Crystal & System & Functional & Remark & Binding energy Eb of the tungsten 4f7/2 level with respect to the Fermi energy after calibration to one experimental line [eV] & W 4f7/2 binding energy shift relative to the substrate peak [eV] & Initial-state contribution to the W 4f7/2 core-level shift relative to the substrate peak [eV] & Screening component of the substrate-referenced tungsten 4f7/2 binding-energy shift [eV] \\
\hline
pristine W(110) & surface W atom (bonded to H and 10 W, and to C and Ga of the adsorbate; 0.1 Å above the adsorbate-free surface's top heavy atom) beside reacted GaMe3 (split into CH3Ga (on W) and 2 × CH3 (on W)), coverage = 0.88/nm2 & r²SCAN ΔSCF on r²SCAN+rVV10 geometries & its lab check passed, but had no case like this; other products may be lower & 31.34 & -0.05 & 0.12 & -0.17 \\